Computed values

r2SCAN+U gives NaMgNpCl₆ (P-31c) an average atomic basin volume of sodium from Bader analysis of 10.0 Å^3, an average atomic basin volume of magnesium from Bader analysis of 5.5 Å^3, an average atomic basin volume of neptunium from Bader analysis of 21.5 Å^3 and an average atomic basin volume of chlorine from Bader analysis of 33.9 Å^3. r2SCAN+U gives RbU(PO₄)₂ (P-3m1) an average atomic basin volume of rubidium from Bader analysis of 28.4 Å^3, an average atomic basin volume of uranium from Bader analysis of 15.6 Å^3, an average atomic basin volume of phosphorus from Bader analysis of 3.0 Å^3 and an average atomic basin volume of oxygen from Bader analysis of 18.1 Å^3. r2SCAN+rVV10 gives C₁₂H₂₆Cl₄N₂O₂Pt (P-1) an average atomic basin volume of nitrogen from Bader analysis of 12.8 Å^3, an average atomic basin volume of hydrogen from Bader analysis of 6.6 Å^3, an average atomic basin volume of platinum from Bader analysis of 13.7 Å^3, an average atomic basin volume of carbon from Bader analysis of 8.6 Å^3, an average atomic basin volume of oxygen from Bader analysis of 13.0 Å^3 and an average atomic basin volume of chlorine from Bader analysis of 30.3 Å^3. r2SCAN+U+rVV10 predicts that NaCaVCl₆ (P-31c) has an average atomic basin volume of sodium from Bader analysis of 9.4 Å^3, an average atomic basin volume of calcium from Bader analysis of 13.1 Å^3, an average atomic basin volume of vanadium from Bader analysis of 9.3 Å^3 and an average atomic basin volume of chlorine from Bader analysis of 31.4 Å^3. r2SCAN predicts that Rh2SiSb (P21/m) has an average atomic basin volume of rhodium from Bader analysis of 17.4 Å^3, an average atomic basin volume of silicon from Bader analysis of 11.8 Å^3 and an average atomic basin volume of antimony from Bader analysis of 18.9 Å^3. r2SCAN predicts that Pt12In3Bi (P4/mmm) has an average atomic basin volume of platinum from Bader analysis of 17.4 Å^3, an average atomic basin volume of indium from Bader analysis of 12.8 Å^3 and an average atomic basin volume of bismuth from Bader analysis of 16.4 Å^3. r2SCAN+U predicts that Rb₄CdPu₃O₁₂ (Im-3m) has an average atomic basin volume of rubidium from Bader analysis of 22.1 Å^3, an average atomic basin volume of cadmium from Bader analysis of 15.1 Å^3, an average atomic basin volume of plutonium from Bader analysis of 13.8 Å^3 and an average atomic basin volume of oxygen from Bader analysis of 14.3 Å^3. r2SCAN gives BaAgSeF (P4/nmm) an average atomic basin volume of silver from Bader analysis of 20.2 Å^3, an average atomic basin volume of barium from Bader analysis of 24.7 Å^3, an average atomic basin volume of selenium from Bader analysis of 30.1 Å^3 and an average atomic basin volume of fluorine from Bader analysis of 14.9 Å^3. r2SCAN gives K2LiTiP2 (Ibam) an average atomic basin volume of potassium from Bader analysis of 22.8 Å^3, an average atomic basin volume of lithium from Bader analysis of 3.9 Å^3, an average atomic basin volume of titanium from Bader analysis of 12.1 Å^3 and an average atomic basin volume of phosphorus from Bader analysis of 40.8 Å^3. r2SCAN gives Ac₃V₂N₆ (I4/mmm) an average atomic basin volume of actinium from Bader analysis of 21.4 Å^3, an average atomic basin volume of vanadium from Bader analysis of 8.5 Å^3 and an average atomic basin volume of nitrogen from Bader analysis of 13.9 Å^3. r2SCAN predicts that YTi₂Ga₄ (I4/mmm) has an average atomic basin volume of yttrium from Bader analysis of 15.8 Å^3, an average atomic basin volume of titanium from Bader analysis of 12.5 Å^3 and an average atomic basin volume of gallium from Bader analysis of 20.8 Å^3. r2SCAN predicts that La2Ni15Al2 (R-3m) has an average atomic basin volume of lanthanum from Bader analysis of 19.2 Å^3, an average atomic basin volume of nickel from Bader analysis of 13.0 Å^3 and an average atomic basin volume of aluminum from Bader analysis of 7.4 Å^3. r2SCAN gives Ba₂NiAu₆Ge (R-3m) an average atomic basin volume of barium from Bader analysis of 26.9 Å^3, an average atomic basin volume of nickel from Bader analysis of 12.8 Å^3, an average atomic basin volume of gold from Bader analysis of 26.2 Å^3 and an average atomic basin volume of germanium from Bader analysis of 14.3 Å^3. r2SCAN+rVV10 gives C₃₆H₄₂Cr (C2) an average atomic basin volume of chromium from Bader analysis of 9.7 Å^3, an average atomic basin volume of carbon from Bader analysis of 9.7 Å^3 and an average atomic basin volume of hydrogen from Bader analysis of 6.8 Å^3. r2SCAN+rVV10 gives Li₂SrThSe₄ (P2/m) an average atomic basin volume of lithium from Bader analysis of 4.3 Å^3, an average atomic basin volume of strontium from Bader analysis of 18.5 Å^3, an average atomic basin volume of thorium from Bader analysis of 21.9 Å^3 and an average atomic basin volume of selenium from Bader analysis of 38.5 Å^3. r2SCAN gives Rh₂ZnGa₂ (P4/mbm) an average atomic basin volume of rhodium from Bader analysis of 17.5 Å^3, an average atomic basin volume of zinc from Bader analysis of 13.7 Å^3 and an average atomic basin volume of gallium from Bader analysis of 12.1 Å^3. r2SCAN gives MgTa3Ru4 (I4/mmm) an average atomic basin volume of magnesium from Bader analysis of 4.8 Å^3, an average atomic basin volume of tantalum from Bader analysis of 13.5 Å^3 and an average atomic basin volume of ruthenium from Bader analysis of 19.4 Å^3. r2SCAN+rVV10 predicts that Cs₃CeY₃Se₈ (R-3m) has an average atomic basin volume of cesium from Bader analysis of 37.9 Å^3, an average atomic basin volume of cerium from Bader analysis of 19.5 Å^3, an average atomic basin volume of yttrium from Bader analysis of 15.3 Å^3 and an average atomic basin volume of selenium from Bader analysis of 38.8 Å^3. r2SCAN predicts that Hf3RuPd2 (P4/mmm) has an average atomic basin volume of hafnium from Bader analysis of 13.9 Å^3, an average atomic basin volume of ruthenium from Bader analysis of 21.2 Å^3 and an average atomic basin volume of palladium from Bader analysis of 21.6 Å^3. r2SCAN gives ZnGa₈Al₂ (C2/m) an average atomic basin volume of zinc from Bader analysis of 15.5 Å^3, an average atomic basin volume of gallium from Bader analysis of 19.1 Å^3 and an average atomic basin volume of aluminum from Bader analysis of 13.2 Å^3. r2SCAN+rVV10 gives C₁₂H₁₂N₆O₄ (P-1) an average atomic basin volume of carbon from Bader analysis of 8.6 Å^3, an average atomic basin volume of hydrogen from Bader analysis of 6.1 Å^3, an average atomic basin volume of oxygen from Bader analysis of 16.2 Å^3 and an average atomic basin volume of nitrogen from Bader analysis of 14.0 Å^3. r2SCAN gives Ca₄IrPd (C2/c) an average atomic basin volume of calcium from Bader analysis of 17.8 Å^3, an average atomic basin volume of iridium from Bader analysis of 40.3 Å^3 and an average atomic basin volume of palladium from Bader analysis of 52.2 Å^3. r2SCAN+rVV10 gives CsNaAg₂I₄ (I222) an average atomic basin volume of cesium from Bader analysis of 38.0 Å^3, an average atomic basin volume of sodium from Bader analysis of 11.0 Å^3, an average atomic basin volume of silver from Bader analysis of 26.0 Å^3 and an average atomic basin volume of iodine from Bader analysis of 51.6 Å^3. r2SCAN+U predicts that Mn₂FeAlO₆ (P1) has an average atomic basin volume of manganese from Bader analysis of 7.8 Å^3, an average atomic basin volume of iron from Bader analysis of 7.8 Å^3, an average atomic basin volume of aluminum from Bader analysis of 3.3 Å^3 and an average atomic basin volume of oxygen from Bader analysis of 11.9 Å^3. r2SCAN gives Ni₂Rh₃Cu (C2/c) an average atomic basin volume of nickel from Bader analysis of 10.7 Å^3, an average atomic basin volume of rhodium from Bader analysis of 14.3 Å^3 and an average atomic basin volume of copper from Bader analysis of 10.9 Å^3. r2SCAN gives Ta₄CuB (P4/mcc) an average atomic basin volume of tantalum from Bader analysis of 15.7 Å^3, an average atomic basin volume of copper from Bader analysis of 14.4 Å^3 and an average atomic basin volume of boron from Bader analysis of 11.2 Å^3. r2SCAN+rVV10 gives Cs2NaZrBr6 (Fm-3m) an average atomic basin volume of cesium from Bader analysis of 39.6 Å^3, an average atomic basin volume of sodium from Bader analysis of 8.9 Å^3, an average atomic basin volume of zirconium from Bader analysis of 14.8 Å^3 and an average atomic basin volume of bromine from Bader analysis of 39.3 Å^3. r2SCAN+rVV10 predicts that C₁₀H₁₀F₆N₂PPd (P-1) has an average atomic basin volume of nitrogen from Bader analysis of 16.2 Å^3, an average atomic basin volume of hydrogen from Bader analysis of 5.6 Å^3, an average atomic basin volume of palladium from Bader analysis of 18.1 Å^3, an average atomic basin volume of carbon from Bader analysis of 9.5 Å^3, an average atomic basin volume of phosphorus from Bader analysis of 2.1 Å^3 and an average atomic basin volume of fluorine from Bader analysis of 14.6 Å^3. r2SCAN predicts that Sc₆CoNi₂ (Immm) has an average atomic basin volume of scandium from Bader analysis of 14.0 Å^3, an average atomic basin volume of cobalt from Bader analysis of 32.0 Å^3 and an average atomic basin volume of nickel from Bader analysis of 23.9 Å^3. r2SCAN+rVV10 predicts that EuY₂Te₄ (P2/m) has an average atomic basin volume of europium from Bader analysis of 21.6 Å^3, an average atomic basin volume of yttrium from Bader analysis of 16.4 Å^3 and an average atomic basin volume of tellurium from Bader analysis of 47.7 Å^3. r2SCAN predicts that CaAg₁₀Zn₂ (Fmmm) has an average atomic basin volume of calcium from Bader analysis of 14.8 Å^3, an average atomic basin volume of silver from Bader analysis of 19.3 Å^3 and an average atomic basin volume of zinc from Bader analysis of 14.3 Å^3. r2SCAN gives Sc3O3(AsO4) (R3m) an average atomic basin volume of scandium from Bader analysis of 9.3 Å^3, an average atomic basin volume of arsenic from Bader analysis of 7.3 Å^3 and an average atomic basin volume of oxygen from Bader analysis of 16.3 Å^3.